Within DFT-r2SCAN, the (1 0 0) facet of Zn₂Sn₂AsP₃ in C2 (terminated by half a layer of AsP, with ZnSn beneath, from the bulk band edges) is found to have an ionisation energy of 5.25 eV. The (1 0 0) facet of orthorhombic LaS₂ (S-terminated, with LaS beneath, from the bulk band edges) was studied in DFT-r2SCAN, where its ionisation energy equals 5.31 eV. The (0001) facet of RbW₃Cl₉ in P3̄ (Rb-terminated, with 6 Cl beneath, from the bulk band edges) was studied in DFT-HSE06, where its ionisation energy equals 5.67 eV. Within DFT-HSE06, the (1 0 1) facet of SrNdCuS₃ in Pnma (Cu-terminated, with S and S beneath, from the bulk band edges) (remark: 4f levels left out) is found to have an ionisation energy of 6.35 eV. Within DFT-HSE06, the (101̄0) facet of BaGe₄O₉ in P321 (O-terminated, with GeO beneath, from the bulk band edges) is found to have an ionisation energy of 9.26 eV. Within r2SCAN+rVV10, the (1 1 0) facet of MgHg₃Se₄ in I4̄2m (Hg₂Se₂-terminated, with MgHgSe₂ beneath, from the bulk band edges) is found to have an ionisation energy of 5.88 eV. The (100) surface of Rb2HgSnTe4 in I-42m (ending in 2 Te over Rb2HgSn, from the bulk band edges) was studied in r2SCAN+rVV10, where its ionisation energy equals 5.40 eV. Within r2SCAN+U, the (2 0 1̄) facet of Ba₈V₇O₂₂ in C2/m (terminated by 2 O (out of BaO₂), with BaO, VO, Ba (out of BaO₂) and O beneath, from the bulk band edges) is found to have an ionisation energy of 3.36 eV.